Simulation summary

(0001)-oriented β-Si₃N₄ with 6.0 NH₂ and 6.0 NH surface species per nm², band of the Si-N stretch of NH2 bonded to Si (mixed with the motion of the slab's own bonds; rock of NH2 bonded to Si; one mode per cell) at the reacting site after the step N-MoF5* + N2H4 → N-MoF4(NHNH2)* + HF (earlier: MoF6 binds at N-H and loses F as HF; one surface proton had also moved), supercell cross-section 1.5 nm²
functional: r2SCAN+rVV10
remark: not checked against measurements; the product may have lower forms
absolute IR intensity A per cell (E-field perpendicular to the surface): 5.7 km/mol

Si(110) surface with all other sites capped by H, band of the P-H stretch of PH2 bonded to Si (2 modes per cell) at the reacting site after the step PH3(g) → PH2* + H* (at two bonded surface atoms (bare Si and bare Si)), supercell cross-section 1.3 nm²
functional: DFT-PBEsol
remark: not checked against measurements; the product may have lower forms; rough, from few k-points
IIR per cell (in-plane, x + y): 9.9 km/mol

hydroxylated α-cristobalite SiO₂(101) (single silanols, 4.9 OH/nm²), band of the bend of CH bonded to two C and Hf (mixed with the rock of CH3 bonded to N; the 3rd highest in wavenumber of 6 such; 2 modes per cell) at the reacting site after the step O-H* + HfCp(NMe2)3 → O-Hf(C5H5)(NMe2)2* + HNMe2, supercell cross-section 1.6 nm²
functional: DFT-PBEsol
remark: not checked against measurements; the product may have lower forms
absolute IR intensity A per cell (E-field perpendicular to the surface): 7.0 km/mol

clean Ru(0001) surface, band of the symmetric C-H stretch of CH3 bonded to C (one mode per cell) at the reacting site after the step EtSH → SEt* + H* (EtSH dissociates at a bond to H), supercell cross-section 1.0 nm²
functional: DFT-PBEsol
remark: not checked against measurements; the product may have lower forms
absolute IR intensity A per cell (E-field perpendicular to the surface): 3.6 km/mol

Ge(100)-(2×1), with one OH and one H on each dimer, and every OH on the same side of the row, band of the Ge-H stretch of GeH bonded to three Ge (one mode per cell) at the reacting site after the step O-H* + Hf(NMe2)4 → O-Hf(NMe2)3* + HNMe2, 1.3 nm² cell
functional: DFT-PBEsol
remark: not checked against measurements; the product may have lower forms; rough, from few k-points
IIR per cell (in-plane, x + y): 34 km/mol

HfO₂(1̄11) (monoclinic, hydroxylated, terminal OH 2.3/nm², bridging OH 2.3/nm²), band of the bend of OH bonded to Hf (one mode per cell) at the reacting site before the step O-H* + SiMe3Cl → O-SiMe3* + HCl, supercell cross-section 1.3 nm²
functional: rev-vdW-DF2
remark: not checked against measurements
absolute IR intensity A per cell (E-field perpendicular to the surface): 23 km/mol